Simulation summary

boundary diffusion of H along the Σ5 (001) TGB in face-centered cubic Cu; DFT (r2SCAN) (remark: this method missed its lab check); segregation energy from its most stable site in bulk Cu (negative if bound): -0.19 eV